Calculated properties

## HfTiTe₄ (No. 10), pressure: 3 GPa
r2SCAN+D3(BJ) results
maximum first-shell bond length around titanium: 2.771 Å
volume change: -7.723 %

## Cs₂AgRhCl₆ (No. 164), (10-10) in-plane biaxial strain of +2%, no out-of-plane cell relaxation
PET-OMAD-S (machine-learned potential) results
elastic strain energy: 1.539 meV atom⁻¹
⟨σ_∥⟩ (tension positive): 0.412 GPa

## TiAg₂ (No. 191)
OFR2 results
remark: doubtful: it includes the strain energy of another functional's geometry
ΔE_f: 0.08 eV atom⁻¹

## Mg₂ScNi₃ (No. 123)
vdW-DF-cx results
average volume per atom: 14.4 Å³/atom

## orthorhombic CsPbBr3 (Pnma), +1.2% uniaxial strain along [100]
TPSS results
calculated energy gap: 3.08 eV

## MgHfGa6 (P4/mmm)
DFT-HSE06 results
remark: doubtful: it includes the strain energy of another functional's geometry
ΔE_f: -0.21 eV atom⁻¹

## Ruddlesden-Popper Sr₂TiO₄ (No. 139), [110]–[001] shear strain: +3.6%
vdW-DF-cx results
elastic strain energy: 3.904 meV atom⁻¹
shear stress: 2.565 GPa

## MgCd4S5 (Imm2)
DFT-PBEsol results
hole effective mass (harmonic mean over directions): 0.381 m₀
maximum zone-centre vibrational frequency of the computational cell: 342.5 cm-1